We ran TASK on r2SCAN geometries on heavily cerium-doped SnO2 (P42/mnm) with 2.08% tin-site substitution (5.7×10²⁰ cm⁻³) (neutral dopants arranged periodically, fixed undoped r2SCAN cell, without spin-orbit interaction) (remark: not checked against measurements) and found that its mean energy of the Ce f level in the conduction band (above the valence band edge) is 3.07 eV, its bottom of the Ce f level in the conduction band (above the valence band edge) is 2.66 eV, its top of the Ce f level in the conduction band (above the valence band edge) is 3.51 eV, its filling of the Ce f level in the conduction band is 0.0 % and its share on Ce of the Ce f level in the conduction band is 92 %.